Calculated properties

## gas-phase reaction AsH2(vinyl) → AsH3 + C2H2
PBE0-D3(BJ) results
magnitude of the imaginary frequency at the transition state: 877 1/cm
transition-state C-H bond length (bond being broken): 2.052 Å
transition-state As-C bond length (bond being broken): 1.903 Å
forming As-H bond length in the transition state: 1.550 Å

## gas-phase reaction Al(acac)Cl2 → Al(CH3)Cl2 + CH3C(O)CHCO, acac: acetylacetonate
PBE0-D3(BJ) results
remark: a bond opens before this saddle, over an unknown barrier
absolute value of the TS imaginary frequency: 300 1/cm
C–C separation in the transition state of the bond undergoing scission: 2.183 Å
breaking Al-O bond distance at the TS: 1.804 Å
Al-C bond length in the transition state (forming bond): 2.04 Å

## the gas-phase reaction Hf(OtBu)4 + H2S → Hf(OtBu)3(SH) + tBuOH
PBE0-D3(BJ) results
magnitude of the imaginary frequency at the transition state: 786 1/cm
transition-state S-H bond length (bond being broken): 1.562 Å
transition-state Hf-O bond length (bond being broken): 2.076 Å
forming O-H bond length in the transition state: 1.289 Å
forming Hf-S bond length in the transition state: 2.926 Å

## gas-phase reaction Si(OEt)4 + H2S → Si(OEt)3(SH) + EtOH
PBE0-D3(BJ) results
magnitude of the imaginary frequency at the transition state: 229 1/cm
transition-state S-H bond length (bond being broken): 1.791 Å
transition-state Si-O bond length (bond being broken): 1.790 Å
forming O-H bond length in the transition state: 1.076 Å
forming Si-S bond length in the transition state: 2.633 Å

## gas-phase reaction cyclo[CH2CH2CH2CHCH] → CpH + H2
PBE0-D3(BJ) results
absolute value of the TS imaginary frequency: 1345 1/cm
breaking C-H bond distance at the TS: 1.57 Å
H–H distance at the transition state (forming bond): 0.96 Å

## gas-phase reaction AlI3 + H2S → AlI2(SH) + HI
PBE0-D3(BJ) results
magnitude of the imaginary frequency at the transition state: 150 1/cm
transition-state S-H bond length (bond being broken): 2.254 Å
transition-state Al-I bond length (bond being broken): 2.954 Å
forming I-H bond length in the transition state: 1.666 Å
forming Al-S bond length in the transition state: 2.227 Å

## the gas-phase reaction SiH2(NHtBu)2 + HF → SiH2F(NHtBu) + tBuNH2
PBE0-D3(BJ) results
magnitude of the imaginary frequency at the transition state: 387 1/cm
transition-state F-H bond length (bond being broken): 1.297 Å
transition-state Si-N bond length (bond being broken): 1.851 Å
forming N-H bond length in the transition state: 1.147 Å
forming Si-F bond length in the transition state: 2.318 Å

## the gas-phase reaction AsH2(NHMe) → AsH3 + HN=CH2
PBE0-D3(BJ) results
magnitude of the imaginary frequency at the transition state: 1090 1/cm
transition-state C-H bond length (bond being broken): 1.331 Å
transition-state As-N bond length (bond being broken): 2.474 Å
forming As-H bond length in the transition state: 1.829 Å

## the gas-phase reaction BH2(OtBu) → BH2(OH) + Me2C=CH2
PBE0-D3(BJ) results
magnitude of the imaginary frequency at the transition state: 1166 1/cm
transition-state C-H bond length (bond being broken): 1.252 Å
transition-state O-C bond length (bond being broken): 2.226 Å
forming O-H bond length in the transition state: 1.412 Å

## gas-phase reaction Al(CH3CH(CH2)CH3)2(CH3) → Al(CH3CH(CH2)CH3)(CH3)2 + CH3CHCH2
PBE0-D3(BJ) results
absolute value of the TS imaginary frequency: 447 1/cm
C–C separation in the transition state of the bond undergoing scission: 2.135 Å
breaking Al-C bond distance at the TS: 2.028 Å
Al-C bond length in the transition state (forming bond): 2.15 Å

## gas-phase reaction Ti(NHEt)(NMe2)3 → Ti(NH2)(NMe2)3 + C2H4
PBE0-D3(BJ) results
magnitude of the imaginary frequency at the transition state: 1053 1/cm
transition-state C-H bond length (bond being broken): 1.704 Å
transition-state N-C bond length (bond being broken): 1.541 Å
forming N-H bond length in the transition state: 1.153 Å

## gas-phase reaction BH3 + NH3 → BH2(NH2) + H2
PBE0-D3(BJ) results
magnitude of the imaginary frequency at the transition state: 1352 1/cm
transition-state N-H bond length (bond being broken): 1.381 Å
transition-state B-H bond length (bond being broken): 1.357 Å
H-H distance of the forming bond at the TS: 0.992 Å
forming B-N bond length in the transition state: 1.571 Å

## gas-phase reaction RhCp(cod) + H2 → RhH(cod) + CpH, cod: 1,5-cyclooctadiene
PBE0-D3(BJ) results
magnitude of the imaginary frequency at the transition state: 1091 1/cm
H···H separation in the TS geometry for the bond undergoing cleavage: 1.213 Å
transition-state Rh-C bond length (bond being broken): 2.710 Å
forming C-H bond length in the transition state: 1.432 Å
forming Rh-H bond length in the transition state: 1.618 Å

## gas-phase reaction WCl6 + HF → WFCl5 + HCl
PBE0-D3(BJ) results
magnitude of the imaginary frequency at the transition state: 397 1/cm
transition-state F-H bond length (bond being broken): 1.205 Å
transition-state W-Cl bond length (bond being broken): 2.833 Å
forming Cl-H bond length in the transition state: 1.459 Å
forming W-F bond length in the transition state: 2.103 Å

## gas-phase reaction Rh(hfac)(cod) + H2 → RhH(cod) + Hhfac, cod: 1,5-cyclooctadiene, hfac: hexafluoroacetylacetonato
PBE0-D3(BJ) results
magnitude of the imaginary frequency at the transition state: 928 1/cm
H···H separation in the TS geometry for the bond undergoing cleavage: 1.059 Å
transition-state Rh-O bond length (bond being broken): 3.061 Å
forming O-H bond length in the transition state: 1.212 Å
forming Rh-H bond length in the transition state: 1.659 Å

## gas-phase reaction BiH2(NHtBu) → BiH2(NH2) + Me2C=CH2
PBE0-D3(BJ) results
magnitude of the imaginary frequency at the transition state: 1185 1/cm
transition-state C-H bond length (bond being broken): 1.661 Å
transition-state N-C bond length (bond being broken): 1.556 Å
forming N-H bond length in the transition state: 1.154 Å

## gas-phase reaction AlMeCl2 + HF → AlMeFCl + HCl
PBE0-D3(BJ) results
magnitude of the imaginary frequency at the transition state: 526 1/cm
transition-state F-H bond length (bond being broken): 1.259 Å
transition-state Al-Cl bond length (bond being broken): 2.367 Å
forming Cl-H bond length in the transition state: 1.478 Å
forming Al-F bond length in the transition state: 1.789 Å

## gas-phase reaction Al(CH3)Cl2 → AlCl + CH3Cl
PBE0-D3(BJ) results
absolute value of the TS imaginary frequency: 766 1/cm
breaking Al-Cl bond distance at the TS: 2.302 Å
breaking Al-C bond distance at the TS: 2.714 Å
C-Cl bond length in the transition state (forming bond): 2.255 Å

## gas-phase reaction Zn(NMe2)2 + NH3 → Zn(NH2)(NMe2) + HNMe2
PBE0-D3(BJ) results
magnitude of the imaginary frequency at the transition state: 1276 1/cm
transition-state N-H bond length (bond being broken): 1.271 Å
transition-state Zn-N bond length (bond being broken): 2.011 Å
forming N-H bond length in the transition state: 1.344 Å
forming Zn-N bond length in the transition state: 2.027 Å

## gas-phase reaction Ru(acac)2(cod) + H2 → RuH(acac)(cod) + Hacac, acac: acetylacetonato, cod: 1,5-cyclooctadiene
ωB97M-V results
magnitude of the imaginary frequency at the transition state: 518 1/cm
H···H separation in the TS geometry for the bond undergoing cleavage: 0.907 Å
transition-state Ru-O bond length (bond being broken): 3.252 Å
forming O-H bond length in the transition state: 1.458 Å
forming Ru-H bond length in the transition state: 1.670 Å

## gas-phase reaction Al(CH3CH(CH2)CH3)2I → Al(CH3CH(CH2)CH3)(CH3)I + CH3CHCH2
PBE0-D3(BJ) results
absolute value of the TS imaginary frequency: 465 1/cm
C–C separation in the transition state of the bond undergoing scission: 2.132 Å
breaking Al-C bond distance at the TS: 2.004 Å
Al-C bond length in the transition state (forming bond): 2.119 Å

## the gas-phase reaction MoCpEt(CO)3 + NH3 → MoEt(NH2)(CO)3 + CpH
PBE0-D3(BJ) results
magnitude of the imaginary frequency at the transition state: 761 1/cm
transition-state N-H bond length (bond being broken): 1.547 Å
transition-state Mo-C bond length (bond being broken): 3.524 Å
forming C-H bond length in the transition state: 1.253 Å
forming Mo-N bond length in the transition state: 2.130 Å

## gas-phase reaction V(NEt2)4 → V(NHEt)(NEt2)3 + C2H4
PBE0-D3(BJ) results
magnitude of the imaginary frequency at the transition state: 815 1/cm
transition-state C-H bond length (bond being broken): 1.735 Å
transition-state N-C bond length (bond being broken): 1.535 Å
forming N-H bond length in the transition state: 1.139 Å

## the gas-phase reaction Zn(NEtMe)2 + H2O → Zn(NEtMe)(OH) + HNEtMe
PBE0-D3(BJ) results
magnitude of the imaginary frequency at the transition state: 922 1/cm
transition-state O-H bond length (bond being broken): 1.165 Å
transition-state Zn-N bond length (bond being broken): 1.946 Å
forming N-H bond length in the transition state: 1.361 Å
forming Zn-O bond length in the transition state: 2.096 Å

## gas-phase reaction TiF4 + SiH4 → TiHF3 + SiH3F
PBE0-D3(BJ) results
magnitude of the imaginary frequency at the transition state: 289 1/cm
transition-state Si-H bond length (bond being broken): 1.695 Å
transition-state Ti-F bond length (bond being broken): 1.987 Å
forming Ti-H bond length in the transition state: 1.808 Å
forming F-Si bond length in the transition state: 1.839 Å

## the gas-phase reaction Nb((CH3)3CN)(N(CH3)2)3 → NbH((CH3)3CN)(N(CH3)2)2 + CH3NCH2
PBE0-D3(BJ) results
absolute value of the TS imaginary frequency: 130 1/cm
breaking C-H bond distance at the TS: 2.136 Å
breaking Nb-N bond distance at the TS: 2.462 Å
Nb-H bond length in the transition state (forming bond): 1.87 Å

## the gas-phase reaction Zr(N(CH3)2)3Cp → ZrH(N(CH3)2)2Cp + CH3NCH2
PBE0-D3(BJ) results
absolute value of the TS imaginary frequency: 158 1/cm
breaking C-H bond distance at the TS: 2.27 Å
breaking Zr-N bond distance at the TS: 2.634 Å
Zr-H bond length in the transition state (forming bond): 1.941 Å

## the gas-phase reaction GaBr3 + NH3 → GaBr2(NH2) + HBr
ωB97M-V results
magnitude of the imaginary frequency at the transition state: 119 1/cm
transition-state N-H bond length (bond being broken): 1.828 Å
transition-state Ga-Br bond length (bond being broken): 2.939 Å
forming Br-H bond length in the transition state: 1.476 Å
forming Ga-N bond length in the transition state: 1.853 Å

## the gas-phase reaction Al(CH3CH(CH2)CH3)2(acac) → Al(CH3C(O)CHC(CH2)O)(CH3CH(CH2)CH3) + CH3CH(CH3)CH3, acac: acetylacetonate
PBE0-D3(BJ) results
absolute value of the TS imaginary frequency: 1460 1/cm
breaking C-H bond distance at the TS: 1.437 Å
breaking Al-C bond distance at the TS: 2.132 Å
C-H bond length in the transition state (forming bond): 1.49 Å

## gas-phase reaction GaEt3 + H2S → GaEt2(SH) + C2H6
PBE0-D3(BJ) results
magnitude of the imaginary frequency at the transition state: 1038 1/cm
transition-state S-H bond length (bond being broken): 1.589 Å
transition-state Ga-C bond length (bond being broken): 2.155 Å
forming C-H bond length in the transition state: 1.549 Å
forming Ga-S bond length in the transition state: 2.529 Å

## the gas-phase reaction Pt(MeCp)Me3 + HF → Pt(MeCp)Me2F + CH4
PBE0-D3(BJ) results
magnitude of the imaginary frequency at the transition state: 992 1/cm
transition-state F-H bond length (bond being broken): 1.248 Å
transition-state Pt-C bond length (bond being broken): 2.323 Å
forming C-H bond length in the transition state: 1.327 Å
forming Pt-F bond length in the transition state: 2.246 Å

## gas-phase reaction TiCp2Me2 + H2O → TiCp2Me(OH) + CH4
PBE0-D3(BJ) results
magnitude of the imaginary frequency at the transition state: 1065 1/cm
transition-state O-H bond length (bond being broken): 1.193 Å
transition-state Ti-C bond length (bond being broken): 2.495 Å
forming C-H bond length in the transition state: 1.387 Å
forming Ti-O bond length in the transition state: 2.259 Å